- monoclinic SnBePSb (Cc, No. 9), keeping the BeSnPAs lattice: PBEsol bulk elastic modulus 99 GPa
- orthorhombic Hf5C4O (Immm, No. 71): PBEsol heat of formation -1.38 eV per atom